Simulation summary

Crystal & Symmetry & Case & measured & Method & Result \\
\hline
Cu$_3$BiSe$_4$ & P$\bar{4}$3m & - & - & DFT (r2SCAN) & volume per atom 23.4 Å3/atom \\
InAu$_2$Sb & P4/mmm & under uniaxial strain of -0.5% in the [100] direction & - & hybrid DFT (HSE06) & density of states N(E) averaged over approximately E$_F$ ± 0.2 eV 0.327 states/eV per atom; ⟨v$_F$⟩ 12.19 10⁵ m/s \\
Xe & Fm$\bar{3}$m & at 8 GPa & Xe (solid) at ambient pressure: band gap 9.3 eV (at normal density) & DSH & calculated bandgap energy 8.21 eV \\
Ca$_3$FeNb$_2$O$_9$ & P$\bar{3}$m1 & - & - & CHGNet 0.3.0 (machine-learned potential) & volume per atom 12.9 Å3/atom \\
rorisite (CaFCl) & - & - & - & DFT-PBEsol & calculated bandgap energy 5.52 eV \\
Cd$_2$GeO$_4$ & I4/mmm & fixed Pb$_2$GeO$_4$ cell & - & DFT (r2SCAN) & density of states N(E) averaged over approximately E$_F$ ± 0.2 eV 0.052 states/eV per atom \\
Fe$_5$In & P$\bar{3}$m1 & - & - & PET-OMat-S (machine-learned potential) & B$_0$ 125 GPa \\
Bi$_4$Te$_4$SeS & P2/m & under uniaxial strain of -0.75% in the [010] direction & - & PBEsol0 & calculated minimum direct band gap 1.393 eV \\
TaIrCo4 & F-43m & +1.5% biaxial strain in the (001) plane, other dimensions held & - & DFT-PBEsol & calculated bandgap energy 0.00 eV \\
Y$_2$Ga$_4$ScAlN$_8$ & Amm2 & under uniaxial strain of -3% in the [001] direction & - & PET-OMAD-S (machine-learned potential) & volume per atom 12.9 Å3/atom \\
CoGa2 & P4/mmm & - & - & MACE-MPA-0 (machine-learned potential) & ΔE$_f$ -0.31 eV per atom \\
Nb$_5$Ag & Cmmm & +1.6% axial strain along [001] at fixed cross-section & - & TASK & density of states N(E) averaged over approximately E$_F$ ± 0.2 eV 0.863 states/eV per atom \\
ZrTiNi2Si2 & P-4m2 & - & - & DFT-PBEsol & elastic stiffness c33 285.6 GPa; elastic stiffness c44 90.96 GPa; Poisson's ratio from the Hill-averaged bulk and shear moduli 0.262; polycrystalline longitudinal elastic wave velocity v$_l$ 7.053 km s⁻¹; speed of sound (shear waves, polycrystal) 4.005 km s⁻¹; θ$_D$ from the mean sound velocity 537.6 K \\
Co6PtGe4 & P3m1 & - & - & optB86b-vdW & density of states N(E) averaged over approximately E$_F$ ± 0.4 eV 1.103 states/eV per atom; spin polarization around the Fermi energy -35.93 %; maximum local spin moment 1.364 Bohr magnetons \\
ScPd4ZnGa2 & I-4m2 & - & - & PET-MAD-S 1.6 (machine-learned potential) & frequency of the highest optical mode at Γ in the computed cell 260.4 1/cm \\
Ni$_2$CrTaO$_6$ & R3 & - & - & DFT-PBEsol & ΔE$_f$ -1.76 eV per atom \\